[r2SCAN+rVV10//rev-vdW-DF2] reaction Mo(C2H4)Cp2Cl* → MoCp2Cl* + C2H4* on Mo(110) (remark: this method puts whole depositions too far uphill): reaction energy (each species adsorbed separately) = -0.01 eV
[RPBE//rev-vdW-DF2] the reaction Ru(cymene)(tmm)* → Ru(cyclo[C(CH(CH3)2)CHCHC(CH2)CHCH])(tmm)* + H* on Ru(0001), cymene: p-cymene, tmm: trimethylenemethane (remark: this method puts whole depositions too far uphill): reaction energy (each species adsorbed separately) = -2.26 eV
[HSE06-D3(BJ)//r2SCAN+rVV10] methylated amorphous SiO₂ with 2.8 × 10¹⁴ Si-CH₃/cm² and 1.4 × 10¹⁴ OH/cm² (SiOCH model), reaction O-H* + Si2H6 → O-SiH2(SiH3)* + H2, lateral cell area: 1.45 nm² (remark: not checked against measurements; one patch of a glass that a learned potential made; the slab may have a lower form): reaction energy (from the separated reactants to the adsorbed products) = -1.13 eV, reaction energy (from the separated reactants to the separated products) = -1.07 eV, desorption energy of the gaseous product = 0.07 eV
[rev-vdW-DF2] Ti–ring bond cleavage on Al-terminated Al₃Ti(110) (Ti(cyclo[CCHCHCHCHCH])(C₆H₆)* → Ti(C₆H₆)* + cyclo[CCHCHCHCHCH]*) (remark: this method puts whole depositions too far uphill): reaction energy (each species adsorbed separately) = -0.35 eV
[ωB97M-V//r2SCAN+rVV10] amorphous Al₂O₃ with 7.2 OH/nm², reaction SiMe2(tBu)(NMe2) → SiMe2(tBu)* + NMe2* (SiMe2(tBu)(NMe2) = (tert-butyl)(dimethylamino)dimethylsilane), lateral cell area: 1.11 nm² (remark: not checked against measurements; one patch of a glass that a learned potential made; other bonds change too; the slab has a lower form): reaction energy (from the separated reactants to the adsorbed products) = -1.06 eV
[rev-vdW-DF2] cyclo[CH(SiI₃)CHCHCHCH]* → cyclo[CH(SiI₂)CHCHCHCH]* + I* on Si-terminated tetragonal MoSi₂(112) (remark: not checked against measurements; the surface itself rearranges): reaction energy (each species adsorbed separately) = -1.38 eV
[PBE0-D3(BJ) on r2SCAN+rVV10 geometries] amorphous BN with sp² bonding, reaction B-N + NH3 → B-NH2 + H-N of one molecule with one B-N bond, min. found across such bonds (remark: the same calculation in r2SCAN+rVV10 missed its lab check on reaction energies; the glass is a bond-switching model): reaction energy (from the free gas and the empty glass, negative if favourable) = -2.88 eV
[rev-vdW-DF2] the reaction Si3H8* → SiH3SiHSiH3* + H* on Si/Ti-terminated C54-TiSi2(131) (axes a < b < c) (remark: not checked against measurements): reaction energy (each species adsorbed separately) = -0.62 eV